First-principles data

Zr2Co2Ge2C in C2/m was studied in r²SCAN (remark: metallic, and in good metals electrons carry most of the heat), where its ratio of bulk to shear moduli (K/G) equals 1.89, its longitudinal sound velocity vL equals 6.12 km s⁻¹, its S-wave velocity VS equals 3.40 km s⁻¹, its average speed of sound equals 3.79 km s⁻¹, its ΘD equals 465 K and its lower limit of lattice thermal conductivity equals 1.2 W/m-K.

C10H10O2 in P-1 was studied in r²SCAN+rVV10, where its ratio of bulk to shear moduli (K/G) equals 2.13, its longitudinal sound velocity vL equals 4.29 km s⁻¹, its S-wave velocity VS equals 2.30 km s⁻¹, its average speed of sound equals 2.57 km s⁻¹, its ΘD equals 369 K and its lower limit of lattice thermal conductivity equals 1.1 W/m-K.

Within r²SCAN+rVV10, tetragonal CaSnSe2F in P4/nmm, tetragonal (remark: metallic, and in good metals electrons carry most of the heat) is found to have a ratio of bulk to shear moduli (K/G) of 1.99, a longitudinal sound velocity vL of 4.07 km s⁻¹, a S-wave velocity VS of 2.23 km s⁻¹, an average speed of sound of 2.49 km s⁻¹, a ΘD of 263 K and a lower limit of lattice thermal conductivity of 0.60 W/m-K.

Within r²SCAN, triclinic Ba2Ir2As2N in P-1, triclinic (remark: metallic, and in good metals electrons carry most of the heat) is found to have a ratio of bulk to shear moduli (K/G) of 2.40, a longitudinal sound velocity vL of 3.64 km s⁻¹, a S-wave velocity VS of 1.89 km s⁻¹, an average speed of sound of 2.11 km s⁻¹, a ΘD of 222 K and a lower limit of lattice thermal conductivity of 0.52 W/m-K.

Within r²SCAN, orthorhombic Nb4Mn3Fe in Pmmm, orthorhombic (remark: metallic, and in good metals electrons carry most of the heat) is found to have a ratio of bulk to shear moduli (K/G) of 2.45, a longitudinal sound velocity vL of 6.27 km s⁻¹, a S-wave velocity VS of 3.22 km s⁻¹, an average speed of sound of 3.61 km s⁻¹, a ΘD of 443 K and a lower limit of lattice thermal conductivity of 1.2 W/m-K.

monoclinic Ti3Pd4In2 in C2/m, monoclinic was studied in r²SCAN (remark: metallic, and in good metals electrons carry most of the heat), where its ratio of bulk to shear moduli (K/G) equals 4.63, its longitudinal sound velocity vL equals 4.57 km s⁻¹, its S-wave velocity VS equals 1.87 km s⁻¹, its average speed of sound equals 2.12 km s⁻¹, its ΘD equals 248 K and its lower limit of lattice thermal conductivity equals 0.71 W/m-K.

orthorhombic YMg5Pd2 in Immm, orthorhombic was studied in r²SCAN (remark: metallic, and in good metals electrons carry most of the heat), where its ratio of bulk to shear moduli (K/G) equals 2.64, its longitudinal sound velocity vL equals 4.72 km s⁻¹, its S-wave velocity VS equals 2.37 km s⁻¹, its average speed of sound equals 2.65 km s⁻¹, its ΘD equals 286 K and its lower limit of lattice thermal conductivity equals 0.69 W/m-K.

tetragonal SrCaTi2N4 in P4mm, tetragonal was studied in r²SCAN, where its ratio of bulk to shear moduli (K/G) equals 3.06, its longitudinal sound velocity vL equals 6.89 km s⁻¹, its S-wave velocity VS equals 3.29 km s⁻¹, its average speed of sound equals 3.70 km s⁻¹, its ΘD equals 457 K and its lower limit of lattice thermal conductivity equals 1.3 W/m-K.

Within r²SCAN, orthorhombic SrPdSn in Pnma, orthorhombic (remark: metallic, and in good metals electrons carry most of the heat) is found to have a ratio of bulk to shear moduli (K/G) of 2.61, a longitudinal sound velocity vL of 3.70 km s⁻¹, a S-wave velocity VS of 1.86 km s⁻¹, an average speed of sound of 2.09 km s⁻¹, a ΘD of 213 K and a lower limit of lattice thermal conductivity of 0.49 W/m-K.

Within r²SCAN, hexagonal BaYMg6 in P-6m2, hexagonal (remark: metallic, and in good metals electrons carry most of the heat) is found to have a ratio of bulk to shear moduli (K/G) of 3.03, a longitudinal sound velocity vL of 4.03 km s⁻¹, a S-wave velocity VS of 1.93 km s⁻¹, an average speed of sound of 2.17 km s⁻¹, a ΘD of 212 K and a lower limit of lattice thermal conductivity of 0.47 W/m-K.

Within r²SCAN, Y2NiZn3 in Pmm2 (remark: metallic, and in good metals electrons carry most of the heat) is found to have a ratio of bulk to shear moduli (K/G) of 2.80, a longitudinal sound velocity vL of 4.31 km s⁻¹, a S-wave velocity VS of 2.12 km s⁻¹, an average speed of sound of 2.38 km s⁻¹, a ΘD of 265 K and a lower limit of lattice thermal conductivity of 0.66 W/m-K.

Within r²SCAN, TaCu4Au in F-43m is found to have a ratio of bulk to shear moduli (K/G) of 2.12, a longitudinal sound velocity vL of 4.91 km s⁻¹, a S-wave velocity VS of 2.64 km s⁻¹, an average speed of sound of 2.95 km s⁻¹, a ΘD of 372 K and a lower limit of lattice thermal conductivity of 1.0 W/m-K.

orthorhombic K2AgSb in Cmcm, orthorhombic was studied in r²SCAN+rVV10, where its ratio of bulk to shear moduli (K/G) equals 2.01, its longitudinal sound velocity vL equals 3.02 km s⁻¹, its S-wave velocity VS equals 1.65 km s⁻¹, its average speed of sound equals 1.84 km s⁻¹, its ΘD equals 171 K and its lower limit of lattice thermal conductivity equals 0.34 W/m-K.

ZrPd9Bi2 in P4/mmm was studied in r²SCAN (remark: metallic, and in good metals electrons carry most of the heat), where its ratio of bulk to shear moduli (K/G) equals 3.60, its longitudinal sound velocity vL equals 4.13 km s⁻¹, its S-wave velocity VS equals 1.86 km s⁻¹, its average speed of sound equals 2.10 km s⁻¹, its ΘD equals 244 K and its lower limit of lattice thermal conductivity equals 0.66 W/m-K.

Within r²SCAN, monoclinic La2ScInO6 in P2_1/c, monoclinic is found to have a ratio of bulk to shear moduli (K/G) of 2.21, a longitudinal sound velocity vL of 6.36 km s⁻¹, a S-wave velocity VS of 3.38 km s⁻¹, an average speed of sound of 3.78 km s⁻¹, a ΘD of 470 K and a lower limit of lattice thermal conductivity of 1.3 W/m-K.

C6N2Se2S2Cl2 in P21/c was studied in r²SCAN+rVV10, where its ratio of bulk to shear moduli (K/G) equals 1.94, its longitudinal sound velocity vL equals 3.44 km s⁻¹, its S-wave velocity VS equals 1.90 km s⁻¹, its average speed of sound equals 2.12 km s⁻¹, its ΘD equals 249 K and its lower limit of lattice thermal conductivity equals 0.63 W/m-K.

cubic TaFe2 in Fd-3m, cubic was studied in r²SCAN (remark: metallic, and in good metals electrons carry most of the heat), where its ratio of bulk to shear moduli (K/G) equals 1.98, its longitudinal sound velocity vL equals 5.27 km s⁻¹, its S-wave velocity VS equals 2.90 km s⁻¹, its average speed of sound equals 3.23 km s⁻¹, its ΘD equals 405 K and its lower limit of lattice thermal conductivity equals 1.1 W/m-K.

Within r²SCAN, tetragonal ScWIr6 in P4/mmm, tetragonal (remark: metallic, and in good metals electrons carry most of the heat) is found to have a ratio of bulk to shear moduli (K/G) of 1.57, a longitudinal sound velocity vL of 5.48 km s⁻¹, a S-wave velocity VS of 3.21 km s⁻¹, an average speed of sound of 3.56 km s⁻¹, a ΘD of 433 K and a lower limit of lattice thermal conductivity of 1.1 W/m-K.

hexagonal Mg3CoRh2Sn3 in P-62m, hexagonal was studied in r²SCAN (remark: metallic, and in good metals electrons carry most of the heat), where its ratio of bulk to shear moduli (K/G) equals 2.25, its longitudinal sound velocity vL equals 4.74 km s⁻¹, its S-wave velocity VS equals 2.51 km s⁻¹, its average speed of sound equals 2.80 km s⁻¹, its ΘD equals 321 K and its lower limit of lattice thermal conductivity equals 0.81 W/m-K.

tetragonal Hf3Ag2 in I4/mmm, tetragonal was studied in r²SCAN (remark: metallic, and in good metals electrons carry most of the heat), where its ratio of bulk to shear moduli (K/G) equals 2.40, its longitudinal sound velocity vL equals 3.85 km s⁻¹, its S-wave velocity VS equals 1.99 km s⁻¹, its average speed of sound equals 2.23 km s⁻¹, its ΘD equals 245 K and its lower limit of lattice thermal conductivity equals 0.59 W/m-K.

Within r²SCAN+rVV10, C12H28N4O2P2 in P-1 is found to have a ratio of bulk to shear moduli (K/G) of 1.73, a longitudinal sound velocity vL of 3.81 km s⁻¹, a S-wave velocity VS of 2.18 km s⁻¹, an average speed of sound of 2.42 km s⁻¹, a ΘD of 353 K and a lower limit of lattice thermal conductivity of 1.1 W/m-K.

orthorhombic Mg2Mn3O8 in Pmn2_1, orthorhombic was studied in r²SCAN+U, where its ratio of bulk to shear moduli (K/G) equals 2.17, its longitudinal sound velocity vL equals 7.69 km s⁻¹, its S-wave velocity VS equals 4.11 km s⁻¹, its average speed of sound equals 4.59 km s⁻¹, its ΘD equals 631 K and its lower limit of lattice thermal conductivity equals 1.9 W/m-K.

triclinic InCr(BF4)F2 in P1, triclinic was studied in r²SCAN+U, where its ratio of bulk to shear moduli (K/G) equals 1.72, its longitudinal sound velocity vL equals 2.84 km s⁻¹, its S-wave velocity VS equals 1.63 km s⁻¹, its average speed of sound equals 1.81 km s⁻¹, its ΘD equals 212 K and its lower limit of lattice thermal conductivity equals 0.53 W/m-K.

monoclinic Co5Ni2 in C2/m, monoclinic was studied in r²SCAN (remark: metallic, and in good metals electrons carry most of the heat), where its ratio of bulk to shear moduli (K/G) equals 2.31, its longitudinal sound velocity vL equals 6.16 km s⁻¹, its S-wave velocity VS equals 3.23 km s⁻¹, its average speed of sound equals 3.61 km s⁻¹, its ΘD equals 488 K and its lower limit of lattice thermal conductivity equals 1.4 W/m-K.

CdI2-type vanadium(II) iodide in P-3m1, trigonal was studied in r²SCAN+U+rVV10, where its ratio of bulk to shear moduli (K/G) equals 1.67, its longitudinal sound velocity vL equals 2.67 km s⁻¹, its S-wave velocity VS equals 1.54 km s⁻¹, its average speed of sound equals 1.71 km s⁻¹, its ΘD equals 159 K and its lower limit of lattice thermal conductivity equals 0.31 W/m-K.

Within r²SCAN, La2ScVS6 in P21/c is found to have a ratio of bulk to shear moduli (K/G) of 2.35, a longitudinal sound velocity vL of 5.45 km s⁻¹, a S-wave velocity VS of 2.84 km s⁻¹, an average speed of sound of 3.18 km s⁻¹, a ΘD of 338 K and a lower limit of lattice thermal conductivity of 0.79 W/m-K.

hexagonal LaRh3Cu2 in P6/mmm, hexagonal was studied in r²SCAN (remark: metallic, and in good metals electrons carry most of the heat), where its ratio of bulk to shear moduli (K/G) equals 2.52, its longitudinal sound velocity vL equals 4.95 km s⁻¹, its S-wave velocity VS equals 2.53 km s⁻¹, its average speed of sound equals 2.83 km s⁻¹, its ΘD equals 331 K and its lower limit of lattice thermal conductivity equals 0.86 W/m-K.

Within r²SCAN, orthorhombic CuPdIrS4 in Imma, orthorhombic (remark: metallic, and in good metals electrons carry most of the heat) is found to have a ratio of bulk to shear moduli (K/G) of 2.42, a longitudinal sound velocity vL of 5.12 km s⁻¹, a S-wave velocity VS of 2.65 km s⁻¹, an average speed of sound of 2.96 km s⁻¹, a ΘD of 341 K and a lower limit of lattice thermal conductivity of 0.87 W/m-K.

CuZrF6 in P-1 was studied in r²SCAN, where its ratio of bulk to shear moduli (K/G) equals 0.77, its longitudinal sound velocity vL equals 3.18 km s⁻¹, its S-wave velocity VS equals 2.20 km s⁻¹, its average speed of sound equals 2.39 km s⁻¹, its ΘD equals 293 K and its lower limit of lattice thermal conductivity equals 0.72 W/m-K.

hcp elemental sodium was studied in r²SCAN (remark: metallic, and in good metals electrons carry most of the heat), where its ratio of bulk to shear moduli (K/G) equals 2.77, its longitudinal sound velocity vL equals 3.35 km s⁻¹, its S-wave velocity VS equals 1.65 km s⁻¹, its average speed of sound equals 1.86 km s⁻¹, its ΘD equals 165 K and its lower limit of lattice thermal conductivity equals 0.33 W/m-K. As measured, it has a Debye temperature of 159 K (hcp, calorimetric). As measured, Na (Im-3m) has a longitudinal speed of sound of 3310 m/s (293 K) and a transverse speed of sound of 1620 m/s.

trigonal Y2Ga7 in P-3m1, trigonal was studied in r²SCAN (remark: metallic, and in good metals electrons carry most of the heat), where its ratio of bulk to shear moduli (K/G) equals 2.44, its longitudinal sound velocity vL equals 4.33 km s⁻¹, its S-wave velocity VS equals 2.23 km s⁻¹, its average speed of sound equals 2.50 km s⁻¹, its ΘD equals 279 K and its lower limit of lattice thermal conductivity equals 0.69 W/m-K.

Within r²SCAN, orthorhombic rhodium monosilicide (remark: metallic, and in good metals electrons carry most of the heat) is found to have a ratio of bulk to shear moduli (K/G) of 2.02, a longitudinal sound velocity vL of 6.65 km s⁻¹, a S-wave velocity VS of 3.63 km s⁻¹, an average speed of sound of 4.05 km s⁻¹, a ΘD of 504 K and a lower limit of lattice thermal conductivity of 1.4 W/m-K.